First-principles data

cubic AlPdSc2(110) surface in Fm-3m, No. 225 / r2SCAN / surface energy γ 1.2 J m-2
orthorhombic Co2Ge(210) surface in Pnma, No. 62 / RPBE / surface energy γ 1.4 J m-2
cubic Cd12Mg3BaTe16(100) surface in I-43m, No. 217 / r2SCAN / surface energy γ 0.5 J m-2
rhombohedral SrRb4I6(21-31) surface in R-3c, No. 167 / r2SCAN+rVV10 (remark: perhaps lowered by a distortion) / surface energy γ 0.2 J m-2
tetragonal AlZn2LiSe4(101) surface in I-42m, No. 121 / r2SCAN / surface energy γ 0.5 J m-2
orthorhombic Cd2HgCa(010) surface in Cmcm, No. 63 / r2SCAN / surface energy γ 0.6 J m-2
orthorhombic ordered Hf0.5Ti1.5Si(101) surface in Fmm2, No. 42 / r2SCAN / surface energy γ 2.3 J m-2
monoclinic Bi7O5F11(110) surface in C2, No. 5 / r2SCAN / surface energy γ 0.4 J m-2
K2Ti2O5 in C2/m, (111) surface / r2SCAN / surface energy γ 0.6 J m-2
orthorhombic Sn5Cu6Sm3(031) surface in Immm, No. 71 / r2SCAN / surface energy γ 1.0 J m-2
KMg2Au3 in Cmcm, (201) surface / r2SCAN / surface energy γ 0.7 J m-2
W2N in P63/mmc, (0001) surface / r2SCAN / surface energy γ 2.5 J m-2
tetragonal Rh2YSi2(103) surface in I4/mmm, No. 139 / r2SCAN / surface energy γ 1.7 J m-2
GaPb2Sb in I-42d, (112) surface / PBEsol / surface energy γ 0.4 J m-2
double perovskite NbScBa2O6(100) surface / r2SCAN / surface energy γ 1.2 J m-2
orthorhombic Y3Si5(133) surface in Fdd2, No. 43 / r2SCAN / surface energy γ 1.1 J m-2
orthorhombic SnNbTi2(010) surface in Cmcm, No. 63 / r2SCAN / surface energy γ 1.7 J m-2
hexagonal AlTaHfC(0001) surface in P-6m2, No. 187 / LDA / surface energy γ 2.1 J m-2
monoclinic Bi2TlAu2(40-1) surface in C2/m, No. 12 / r2SCAN+rVV10 / surface energy γ 0.5 J m-2
monoclinic C6ON4(212) surface in P21/c, No. 14 / r2SCAN+rVV10 / surface energy γ 0.2 J m-2
triclinic Ga5Hg4CsSe12(001) surface in P1, No. 1 / r2SCAN+rVV10 / surface energy γ 0.5 J m-2
rhombohedral ordered ZnSe0.2S0.8(11-20) surface in R3m, No. 160 / r2SCAN+rVV10 / surface energy γ 0.6 J m-2
orthorhombic NiCoSi(101) surface in Pnma, No. 62 / r2SCAN / surface energy γ 2.1 J m-2
tetragonal Ru3MnTi4(103) surface in P4/mmm, No. 123 / r2SCAN / surface energy γ 2.7 J m-2
monoclinic Li2C2O4(11-1) surface in P21/c, No. 14 / r2SCAN / surface energy γ 0.3 J m-2
monoclinic Co19Si8B4(021) surface in C2, No. 5 / r2SCAN / surface energy γ 2.4 J m-2
orthorhombic BeHf3N(001) surface in Cmcm, No. 63 / r2SCAN / surface energy γ 2.3 J m-2
monoclinic Y4Te3S2(201) surface in C2/m, No. 12 / r2SCAN / surface energy γ 0.4 J m-2
tetragonal Zr2Si(321) surface in I4/mcm, No. 140 / r2SCAN / surface energy γ 2.2 J m-2
cubic AuRuSc2(311) surface in Fm-3m, No. 225 / r2SCAN+rVV10 / surface energy γ 1.9 J m-2
tetragonal Al4NiTb2Si2(001) surface in I4/mmm, No. 139, NM calculation / r2SCAN / surface energy γ 1.2 J m-2
Mg2Mn3O8 in P63mc, (10-13) surface / r2SCAN+U (remark: may be polar) / surface energy γ 1.4 J m-2